- trigonal Al5InAs3Sb3 (#156), -1.5% biaxial strain in the (11-20) plane: DFT-PBEsol (remark: without LO-TO splitting) top optical phonon 375 cm-1
- rhombohedral AuScO2 (#166), +3% biaxial strain in the (0001) plane: DFT-PBEsol energy relative to the unstrained cell 14.81 meV/atom, mean in-plane stress, positive in tension 5.754 GPa
- monoclinic CuAuK2Se2 (#12): DFT (LDA) mean electron mass 0.32 m_e
- cubic La4O (#221), -0.8% biaxial strain in the (110) plane: HISS lowest optical phonon at the zone centre (negative if imaginary) 73.87 cm⁻¹